Within r²SCAN, AlN [#186] (wurtzite-type, stretched along [21̄1̄3] with transverse and shear stresses relaxed to zero) is found to have a minimum Al–N distance at maximum stress among atoms that are neighbors in the unstrained crystal of 1.87 Å and a length of the longest original Al–N bond at the stress maximum of 2.14 Å. gaseous Al(Me-amd)I2 (Me-amd: N,N'-dimethylacetamidinate) was studied in PBE0-D3(BJ), where its shortest Al-N distance from centre to ligand equals 1.894 Å, its length of the longest bond between the Al center and a ligand N atom equals 1.897 Å, its center-to-ligand Al-I distance equals 2.493 Å, its partial charge on the central Al from intrinsic atomic orbitals equals 0.77 e and its Bader charge on the central Al equals 2.34 e. Within PBE0-D3(BJ), gaseous [Al(NEtMe)3]2 is found to have a shortest Al-N distance, centre to ligand of 1.811 Å, a max. Al-N bond length (central atom to ligand) of 1.984 Å, a q(Al) of the central atom, IAO of 1.14 e, a Bader charge of the central Al atom of 2.47 e and a distance between the two central atoms of 2.791 Å. Within PBE0-D3(BJ), gaseous Al(N(CH3)2)2(Me-amd) (Me-amd: N,N'-dimethylacetamidinate) is found to have a shortest Al-N distance from centre to ligand of 1.794 Å, a length of the longest bond between the Al center and a ligand N atom of 1.939 Å, a partial charge on the central Al from intrinsic atomic orbitals of 1.19 e and a Bader charge on the central Al of 2.48 e.